Simulation summary

According to PBEsol, IrZn2Cu4 (space group R3m) has a D(E) averaged from about 0.2 eV below to about 0.2 eV above EF of 0.435 states/eV per atom.
According to vdW-DF-cx, Ta2MoSe4Te2 (space group P-6m2) has a D(E) averaged from about 0.2 eV below to about 0.2 eV above EF of 0.732 states/eV per atom.
At the LDA (VWN) level, TaSe2 (space group R3m) (at 6 GPa) shows a D(E) averaged from about 0.2 eV below to about 0.2 eV above EF of 0.777 states/eV per atom and an average Fermi velocity of 2.961 10⁵ m/s.
According to r²SCAN+rVV10, ZrNbSe4 (space group P2/m) (-1.5% uniaxial strain along [001]) has a D(E) averaged from about 0.2 eV below to about 0.2 eV above EF of 0.416 states/eV per atom, a ΔE vs. the undeformed cell of 2.130 meV/atom and a uniaxial stress (tension positive) of -1.847 GPa.
At the r²SCAN level, LaPdSn2 (space group Cmcm) shows a D(E) averaged from about 0.2 eV below to about 0.2 eV above EF of 0.419 states/eV per atom.
At the r²SCAN+SOC level, FeCo2Ga (space group Fm-3m) shows a D(E) averaged from about 0.2 eV below to about 0.2 eV above EF of 0.410 states/eV per atom, a maximum atom-resolved spin moment of 2.916 μB and a magnitude of the largest atomic orbital magnetic moment of 0.041 μB.
According to LDA, MnIr2Si (space group Fm-3m) has a D(E) averaged from about 0.2 eV below to about 0.2 eV above EF of 0.889 states/eV per atom, an average Fermi velocity of 2.412 10⁵ m/s, a spin polarization around the Fermi energy of -35.33 % and a maximum atom-resolved spin moment of 3.321 μB.
According to PBEsol, Fe2PtNi5 (space group Cmmm) (+1.5% biaxial strain in the (001) plane, other dimensions held) has a D(E) averaged from about 0.2 eV below to about 0.2 eV above EF of 0.798 states/eV per atom, a spin polarization around the Fermi energy of -59.76 %, a maximum atom-resolved spin moment of 2.944 μB, a ΔE vs. the undeformed cell of 7.091 meV/atom and a mean biaxial stress (tension positive) of 6.753 GPa.
According to optB86b-vdW, Y2Co5P2 (space group P4/mmm) (-1.5% biaxial strain in the (001) plane) has a D(E) averaged from about 0.2 eV below to about 0.2 eV above EF of 0.620 states/eV per atom, a spin polarization around the Fermi energy of -17.36 % and a maximum atom-resolved spin moment of 0.323 μB.
At the HSE06 level, Pt5Ag (space group P4/mmm) shows a D(E) averaged from about 0.2 eV below to about 0.2 eV above EF of 0.900 states/eV per atom.
According to LAK, HfPdSb (space group P-62m) (-0.5% biaxial strain in the (0001) plane) has a D(E) averaged from about 0.2 eV below to about 0.2 eV above EF of 0.741 states/eV per atom.
According to PBEsol, HfTi3C3Si (space group R3m) (-0.5% uniaxial strain along [0001]) has a D(E) averaged from about 0.2 eV below to about 0.2 eV above EF of 0.274 states/eV per atom, a ΔE vs. the undeformed cell of 0.281 meV/atom and a uniaxial stress (tension positive) of -1.570 GPa.
At the LDA level, TiLiAu (space group I4mm) (remark: not the ground state) shows a D(E) averaged from about 0.2 eV below to about 0.2 eV above EF of 0.990 states/eV per atom, an average Fermi velocity of 1.349 10⁵ m/s and a maximum atom-resolved spin moment of 0.001 μB.
According to PBEsol+SOC, NiCo6Ge (space group P-6m2) has a D(E) averaged from about 0.2 eV below to about 0.2 eV above EF of 1.185 states/eV per atom, a maximum atom-resolved spin moment of 1.434 μB and a magnitude of the largest atomic orbital magnetic moment of 0.072 μB.
According to HSE06, Y2Sc2BiS3 (space group Cmmm) has a D(E) averaged from about 0.2 eV below to about 0.2 eV above EF of 0.364 states/eV per atom.
At the PBEsol level, Zn2RhAl3 (space group R-3m) (at 10 GPa) shows a D(E) averaged from about 0.2 eV below to about 0.2 eV above EF of 0.277 states/eV per atom, a Voigt–Reuss–Hill shear modulus of 63.87 GPa, a VRH-averaged elastic modulus E of 167.9 GPa, a C11 of 219.8 GPa, a C12 of 79.36 GPa and a C13 of 125.4 GPa.